Simulation summary

| crystal | symmetry | system | functional | remark | result |
|---|---|---|---|---|---|
| Co$_{4}$Pd | I4/mmm | -0.75% (100) biaxial strain | MEAM (force field) | - | mean atomic volume 12 A^3/atom |
| NbTiN | P4/nmm | at the lattice parameters of NbCrN | HSE06 | - | calculated energy band gap 0.0 eV |
| Ba2Cu6In | P-3m1 | - | HSE06 | - | calculated energy band gap 0.0 eV |
| Fe$_{2}$Ni$_{5}$Zn | I4/mmm | - | MACE-MPA-0 (machine-learned potential) | - | C44 110.5 GPa; Poisson's ratio from the Hill-averaged bulk and shear moduli 0.310; longitudinal wave speed c$_{L}$ in a polycrystal 5.617 km/s; transverse wave speed c$_{T}$ in a polycrystalline solid 2.949 km/s; Debye temperature Θ$_{D}$ from the average sound velocity 435.1 K |
| Cu$_{5}$Ni$_{7}$ | P3m1 | - | PBEsol | - | calculated energy band gap 0.0 eV |
| Mg3Pt4Ga | P4/mmm | - | MACE-MPA-0 (machine-learned potential) | without LO-TO splitting | top zone-centre optical mode 285 1/cm |
| C$_{10}$H$_{7}$Sb$_{3}$ | P$\bar{1}$ | - | r²SCAN+rVV10 | doubtful | hole effective mass (harmonic mean over directions) 0.693 mₑ |
| CaCd$_{2}$S$_{3}$ | C2/m | - | WC | - | calculated energy band gap 1.6 eV |
| RuIrO$_{4}$ | Pmn2$_{1}$ | - | LDA | doubtful: it includes the strain energy of another functional's geometry | formation energy from the elements -1.3 eV/atom |
| ZrTiS4 | P2/m | +3% biaxial strain in the (100) plane, other dimensions held | HSE06+D3 | - | calculated energy band gap 1.3 eV |
| TiMoN$_{2}$ | P$\bar{3}$m1 | - | SCAN | doubtful: it includes the strain energy of another functional's geometry | formation energy from the elements -1.1 eV/atom |
| eriochalcite (H$_{4}$CuO$_{2}$Cl$_{2}$) | - | at 7.5 GPa | LDA+U | doubtful | conduction-band effective mass 1.58 mₑ |
| PtCuAsO | P4/nmm | - | r2SCAN | - | D$_{calc}$ 8.724 g/cc; average nearest-neighbor distance 2.238 angstrom; a-axis length 3.898 angstrom; c 8.756 angstrom; ⟨d$_{NN}$⟩ (Pt site, 8-fold coordination) 2.630 angstrom |
| La$_{2}$Bi$_{2}$In$_{2}$O | I4/mmm | - | optB86b-vdW | - | formation energy from the elements -0.7 eV/atom |
| CoPdAu$_{2}$Sn$_{4}$ | C2/m | - | SevenNet-l3i5 (machine-learned potential) | - | min. optical phonon freq. at Γ (imag. as negative) 43.34 1/cm |
| Nb$_{4}$Mn$_{4}$Ni$_{4}$Zn$_{3}$Ga | P$\bar{4}$3m | - | MACE-MPA-0 (machine-learned potential) | - | formation energy from the elements -0.1 eV/atom |
| AgSeO2F | P2_1/m, monoclinic | - | SOGGA11 | doubtful | hole effective mass (harmonic mean over directions) 2.641 mₑ |
| Ge$_{2}$Si$_{2}$C | Imm2 | at 4 GPa | GFN1-xTB (tight binding) | - | mean atomic volume 18 A^3/atom |
| K2NaLaF6 | P4/mbm, tetragonal | - | vdW-DF-cx | doubtful: it includes the strain energy of another functional's geometry | energy relative to the I4/m ordering 40.40 meV/atom |
| Cd$_{2}$OTe | I$\bar{4}$2d | +1.5% (100) biaxial strain, out-of-plane dimension fixed | PET-OMAD-S (machine-learned potential) | - | E$_{strained}$ − E$_{unstrained}$ 4.224 meV/atom; direction-averaged in-plane stress σ$_{ip}$ (positive for tension) 1.888 GPa |
| Ni2Cu2Al3 | I4mm | - | r2SCAN | - | a-axis length 2.920 angstrom; c 19.81 angstrom; D$_{calc}$ 6.400 g/cc; average nearest-neighbor distance 2.478 angstrom; minimum distance from Al to its nearest neighbors 2.416 angstrom; longest center-to-vertex distance in the Al coordination polyhedron 3.048 angstrom |
| Si2CN4 | Aea2 | -1% uniaxial strain along [010] | r²SCAN+rVV10 | doubtful: the result may have an error that comes from the set-up or the analysis | conduction-band effective mass 1.03 mₑ |
| NbRh$_{4}$Al | F$\bar{4}$3m | - | PBEsol | - | min. optical phonon freq. at Γ (imag. as negative) -133.9 1/cm |
| rhombohedral Lu$_{6}$MoO$_{12}$ | - | - | PBEsol | doubtful | conduction-band effective mass 2.49 mₑ |
| SrCa$_{5}$Se$_{6}$ | C2/m | - | HSE06 | - | calculated minimum vertical band gap 3.726 eV |
| KCoBr$_{3}$ | P6$_{3}$/mmc | ferromagnetic configuration | r2SCAN | - | a-axis length 7.327 angstrom; c 6.215 angstrom; D$_{calc}$ 3.882 g/cc; average nearest-neighbor distance 2.803 angstrom |
| KUCuS3 | Cmcm | - | HSE06 | doubtful | calculated energy band gap 2.2 eV |
| Ir4Mn | C2/m | at 8 GPa | PBEsol | - | longest center-to-vertex distance in the Mn coordination polyhedron 2.671 angstrom; dilatation ΔV/V -2.247 % |
| MgLa$_{2}$HfO$_{6}$ | R$\bar{3}$ | at the lattice parameters of MgLa$_{2}$GeO$_{6}$ | evGW0@PBEsol | - | calculated energy band gap 8.4 eV |
| hexagonal trinickel nitride | - | +2% (10$\bar{1}$0) biaxial strain | SevenNet-l3i5 (machine-learned potential) | - | mean atomic volume 10 A^3/atom |
| ordered AlP$_{0.25}$As$_{0.25}$Sb$_{0.5}$ | I$\bar{4}$2m | - | HSE06 | - | calculated minimum vertical band gap 1.642 eV |
| MnNiF$_{6}$ | R$\bar{3}$ | - | HSE06 | - | mean atomic volume 12 A^3/atom |